Simulation summary

Si, Zn–O complex (Zn(Si)–O(i)), charge -1, spin 1/2, about Cs symmetry, nucleus: Si with 4 Si at 2.35 to 2.36 Å, 7.27 Å from the atom with the most spin; HSE06; net unpaired spin inside the atomic Voronoi polyhedron: 0.035 electrons; N_s↑ − N_s↓ in the atom's PAW sphere: 0.004 electrons; local p-channel spin population (PAW-sphere projection): 0.010 electrons; atomic d spin population ρ_d (PAW sphere): 0.001 electrons
monoclinic HfO2, P substituting for O (P(O)), charge +2, spin 1/2, on the O site with 3 Hf at a mean 2.08 Å, about C1 symmetry, nucleus: Hf with 6 O at 2.04 to 2.20 Å and 1 P at 2.50 Å, 2.5 Å from the atom with the most spin; HSE06 (remark: this charge is never the stable one); net unpaired spin inside the atomic Voronoi polyhedron: 0.047 electrons; local p-channel spin population (PAW-sphere projection): 0.002 electrons; atomic d spin population ρ_d (PAW sphere): 0.034 electrons
4H-SiC, vacancy–F complex (V(Si)–F(i)), 4H polytype, charge -1, spin 1, on the hexagonal site of Si, about Cs symmetry, nucleus: Si with 4 C at 1.81 to 1.91 Å, 1.81 Å from the atom with the most spin, mean of 2 alike; r²SCAN on HSE06 geometries; net unpaired spin inside the atomic Voronoi polyhedron: 0.003 electrons
beta-Si3N4 in P6_3/m, no. 176, Pt interstitial (Pt(i)), charge -1, spin 1/2, about C3h symmetry, nucleus: Si with 4 N at 1.72 to 1.74 Å, 3.97 Å from the atom with the most spin, mean of 6 alike; DD-PBE0 on HSE06 geometries (remark: this charge is never the stable one); net unpaired spin inside the atomic Voronoi polyhedron: 0.003 electrons
alpha-quartz SiO2 in P3221, P on Si's site next to a vacancy of Si, charge 0, spin 1/2, about C1 symmetry, nucleus: P with 4 O at 1.45 to 1.58 Å, part of the defect, 3.87 Å from the atom with the most spin; PBEsol on HSE06 geometries; net unpaired spin inside the atomic Voronoi polyhedron: 0.000 electrons